A Si$_\text{Hf}$ center in monoclinic hafnium(IV) oxide (overall spin moment 1 μB when the defect charge is +1, 0 μB when it is 0) was studied in r²SCAN (remark: such barriers missed their lab check, and real ones can be far lower), where its classical capture barrier from the configuration-coordinate curves (electron capture at charge +1) equals 1.37 eV.